First-principles data

crystal & space group & case & theory & remark & result \\
\hline
NbMoN(110) surface & P4/nmm & 8.7 Å film & PBEsol & - & surface formation energy 2.5 J m⁻² \\
Nb₃SnC & Cmcm & - & vdW-DF & doubtful: it includes the strain energy of another functional's geometry & E_f -0.3 eV/atom \\
SrMnTeO₆ & P312 & neutral H interstitial, 27-atom cell & r2SCAN+rVV10 & - & total magnetization of the cell 8 μB; highest spin magnetic moment among all atomic sites 2.466 μB \\
Cs₃KAc₄Cl₁₆ & R3̄m & - & PET-MAD-S 1.6 (machine-learned potential) & - & incompressibility 26 GPa \\
Mg₂ScCu & I4/mmm & - & PBEsol & - & elastic modulus C33 69.96 GPa; elastic modulus C44 45.74 GPa; Hill-averaged Poisson ratio 0.271; longitudinal sound velocity vl (polycrystalline) 5.376 km/s; polycrystalline shear wave velocity 3.013 km/s; Debye temperature derived from elastic moduli 373.2 K \\
Pb₂SnS₃(100) surface & Immm & 4.1 Å film & PET-OMAD-S (machine-learned potential) & - & surface formation energy 0.2 J m⁻² \\
Zr₇TiCo₂Ag₆ & I4mm & - & MACE-MPA-0 (machine-learned potential) & - & incompressibility 105 GPa \\
TiMo3S2Se6 & Cm & - & r2SCAN+D3(BJ) & - & density of states within about 0.4 eV of the Fermi energy 0.292 states/eV per atom \\
BaNiGe & - & (001)-oriented slab, about 8 Å thick (on the ordered crystal's own axes) & TASK & doubtful & WF 3.7 eV \\
BaSrPt & F4̄3m & - & PBEsol & - & lowest ω_opt(Γ) (< 0 if imaginary) 80.56 cm^-1 \\
Sr₂ScBiO₆ & R3̄ & - & SCAN+rVV10 & - & electron effective mass m* 0.62 mₑ \\
Sr₂ScSbO₆(010) surface & P2₁/c & 5.7 Å film & r²SCAN & - & conduction band minimum below the vacuum level 2.1 eV \\